Simulation summary

| compound | space group | system | theory | remark | result |
|---|---|---|---|---|---|
| cubic ordered CaMg0.5Cd0.5 | No. 225 | - | r2SCAN | - | magnetic moment 0.00 μB per atom |
| cubic PbRhPa | No. 216 | - | PET-MAD, quasi-harmonic to first order, on a structure that the potential relaxed and DFT didn't | - | thermal expansion along c at 300 K by a learned potential 10.4 10⁻⁶/K |
| hexagonal SnNaK | No. 194 | - | PBEsol | - | formation energy -0.07 eV per atom |
| double perovskite WCa3O6 | - | - | r²SCAN, of the electrons alone, at long wavelengths | - | refractive index 2.011; birefringence 0.038 |
| zircon-type YAsO4 | I41/amd | temperature: 300, grain: 20 | r2SCAN | - | lattice thermal conductivity in its best direction at 300 K by the Boltzmann equation in r2SCAN 17.94 W/(m K); mean lattice thermal conductivity with one isotope of each element at 300 K by the Boltzmann equation in r2SCAN 13.38 W/(m K); share of the heat-carrying phonons' scattering that is by four-phonon collisions at 300 K by the Boltzmann equation in r2SCAN 6 %; free path beyond which half of the heat is carried at 300 K by the Boltzmann equation in r2SCAN 36.7 nm |
| orthorhombic InHf3N | No. 63 | - | r²SCAN+rVV10 | - | width of the hyperbolic range of photon energy 0.00 eV; chroma C* 4; lightness L* 76; redness a* -1; yellowness b* 4; least plasma energy over polarisations 2.33 eV |
| trigonal UZnNa4O6 | No. 151 | - | r2SCAN | - | volume 12.2 Å³ per atom |
| trigonal Tl2GeF6 | No. 164 | - | HSE06 | - | theoretical band gap 5.92 eV |
| rhombohedral HfLuN2 | No. 166 | - | r2SCAN | - | least plasma energy over polarisations 6.64 eV; share of sunlight that a flat surface absorbs 25 %; plasmonic quality −ε1/ε2 at 633 nm 5.11; reflectance at 633 nm 87 %; transmittance of daylight through a film 10 nm thick 87 %; contrast of the reflectance between polarisations at 633 nm 4 points |
| cubic BePt | No. 198 | - | r2SCAN | - | density 14.34 g/cm³; energy above competing phases 111 meV/atom; cohesive energy 5.39 eV/atom; states at Fermi level 0.28 per eV per atom |
| perovskite MgKH3 | - | - | DD-r²SCANH | - | theoretical band gap 5.11 eV |
| tetragonal ZnPt2 | No. 139 | - | r2SCAN | - | phonon-limited resistivity at 300 K 4.2 μΩ cm |
| hexagonal Bi3Zr5P | No. 193 | - | a learned potential, at 300 K with vibrations, on a structure that the potential relaxed and DFT didn't | - | volume at 300 K with vibrations by a learned potential 21.75 Å³ per atom |
| orthorhombic ScGeSi | No. 63 | - | r2SCAN | - | mean absorption of a small sphere in water from 700 to 1350 nm 4.9 μm² per μm³; mean absorption of a small sphere in water from 400 to 700 nm 14.5 μm² per μm³ |
| Sc2BiAs | R-3m | - | r²SCAN+rVV10 | - | volume 23.3 Å³ per atom |
| tetragonal SmB2C2 | No. 127 | - | r2SCAN | 4f moments left out | magnetic moment 0.00 μB per atom |
| tetragonal Mn2Ba2SbAsF2 | No. 99 | - | r2SCAN | - | electron effective mass 2.42 electron masses |
| ThZrI4 | P21/m | - | r²SCAN+rVV10 | - | volume 34.4 Å³ per atom |
| orthorhombic N3Br | No. 26 | - | vdW-DF2 | - | density 2.00 g/cm³ |
| trigonal Bi2NdNa3 | No. 164 | - | r²SCAN+rVV10 | - | volume 28.4 Å³ per atom |
| monoclinic AlBr2O6Cl | No. 5 | - | r2SCAN | - | theoretical band gap 2.80 eV |
| tetragonal GaAu2SrSi | No. 129 | - | r2SCAN | - | volume 21.2 Å³ per atom |
| hexagonal SrAs | No. 194 | gap: own, wavelength: 589, thickness: 500 | r2SCAN | - | theoretical height of the onset of absorption above the band gap 0.23 eV; theoretical Kane energy of the transition across the least direct gap 1.29 eV; spread of the onset of absorption between polarisations 0.47 eV; absorption coefficient at 589 nm 33.51 per μm; limiting solar efficiency of a film 500 nm thick 3.3 %; refractive index at 589 nm 2.87 |
| tetragonal PbTlSeBr | No. 123 | - | optB86b-vdW | - | volume 31.9 Å³ per atom |